Computed values

ordered Ba0.5Sr0.5InSnH [Pm], SL with (m, n) = (1, 1) by HSE => ΔHf -0.48 eV/atom